gas-phase reaction CH3CH(CH3)NC(CH3)NC(CH3)CH3 → CH3CHNC(CH3)NC(CH3)CH3 + CH3
functional: a collision-limit estimate on CCSD(T)//PBE0-D3(BJ) with Lindemann falloff
remark: not checked against measurements
log10(k_max / s⁻¹) at 300 °C in 100 Pa N2, with k_max an upper bound on the rate constant: -9.7

gas-phase reaction Al(C2H5)2Br → Al(C2H5)Br + C2H5
functional: a collision-limit estimate on PBE0-D3(BJ) with Lindemann falloff
remark: not checked against measurements
log10(k_max / s⁻¹) at 300 °C in 100 Pa N2, with k_max an upper bound on the rate constant: -7.1

the gas-phase reaction Al(N(CH3)2)2(hfac) → Al(N(CH3)2)2 + hfac, hfac: hexafluoroacetylacetonate
functional: a collision-limit estimate on r2SCAN-D4//PBE0-D3(BJ) with Lindemann falloff
remark: not checked against measurements
log10(k_max / s⁻¹) at 300 °C in 100 Pa N2, with k_max an upper bound on the rate constant: -29.4

gas-phase reaction CH3CH2CHCH2 → CH3CHCHCH2 + H
functional: a collision-limit estimate on CCSD(T)//PBE0-D3(BJ) with Lindemann falloff
remark: not checked against measurements
log10(k_max / s⁻¹) at 300 °C in 100 Pa N2, with k_max an upper bound on the rate constant: -15.0

gas-phase reaction WOCl → WCl + O
functional: a collision-limit estimate on ωB97M(2)//PBE0-D3(BJ) with Lindemann falloff
remark: not checked against measurements
log10(k_max / s⁻¹) at 300 °C in 100 Pa N2, with k_max an upper bound on the rate constant: -57.7

gas-phase reaction cyclo[CH(CH(CH3)2)CH2CH2CH(CH3)CH2CH2] → cyclo[CH(CH3)CH2CH2CH(CHCH3)CH2CH2] + CH3
functional: a collision-limit estimate on ωB97M-V//PBE0-D3(BJ) with Lindemann falloff
remark: not checked against measurements
log10(k_max / s⁻¹) at 300 °C in 100 Pa N2, with k_max an upper bound on the rate constant: -12.6

gas-phase reaction Co(Me-amd)2 → Co(Me-amd)(CH3) + CH3NCNCH3, Me-amd: N,N'-dimethylacetamidinate
functional: transition-state theory on ωB97M-V//PBE0-D3(BJ) with Lindemann falloff
remark: this method missed its lab check on main-group rates; a ground state's spin is unsure; a bond opens before this saddle, over an unknown barrier
log10(k_max / s⁻¹) at 300 °C in 100 Pa N2, with k_max an upper bound on the rate constant: -8.1

gas-phase reaction Al(CH3CH(CH3)O)(N(CH3)2)2 → Al(N(CH3)2)2 + CH3CH(CH3)O
functional: a collision-limit estimate on ωB97M-V//PBE0-D3(BJ) with Lindemann falloff
remark: not checked against measurements
log10(k_max / s⁻¹) at 300 °C in 100 Pa N2, with k_max an upper bound on the rate constant: -25.1

gas-phase reaction AlCl → Al + Cl
functional: a collision-limit estimate on r2SCAN-D4//PBE0-D3(BJ) with Lindemann falloff
remark: not checked against measurements
log10(k_max / s⁻¹) at 300 °C in 100 Pa N2, with k_max an upper bound on the rate constant: -38.5

gas-phase reaction RhCl(CO)2 → Rh(CO)2 + Cl
functional: a collision-limit estimate on PBE0-D3(BJ) with Lindemann falloff
remark: not checked against measurements
log10(k_max / s⁻¹) at 300 °C in 100 Pa N2, with k_max an upper bound on the rate constant: -15.9

gas-phase reaction CH3N(CH3)CH2CHNCH3 → CH3N(CH3)CH2CHN + CH3
functional: a collision-limit estimate on CCSD(T)//PBE0-D3(BJ) with Lindemann falloff
remark: not checked against measurements
log10(k_max / s⁻¹) at 300 °C in 100 Pa N2, with k_max an upper bound on the rate constant: -9.3

the gas-phase reaction CH3CH2CHCH2 → CH2CHCH2 + CH3
functional: a collision-limit estimate on r2SCAN-D4//PBE0-D3(BJ) with Lindemann falloff
remark: not checked against measurements
log10(k_max / s⁻¹) at 300 °C in 100 Pa N2, with k_max an upper bound on the rate constant: -6.4